Simulation summary

We ran hybrid DFT (HSE06) on tetragonal BeV₂O₆ [I4̄2d, tetragonal] and found that its theoretical least direct gap is 3.69 eV. We ran hybrid DFT (HSE06) on orthorhombic LiLuOF₂ [Cmcm, orthorhombic] and found that its theoretical least direct gap is 6.59 eV and its density is 6.82 g/cm³. When Ba2Pd3O4Cl2 [I4/mmm] is calculated with hybrid DFT (HSE06), the theoretical least direct gap is 0.29 eV. We ran hybrid DFT (HSE06) on orthorhombic KMn₄AsTe₃ [Amm2, orthorhombic] and found that its theoretical least direct gap is 2.05 eV.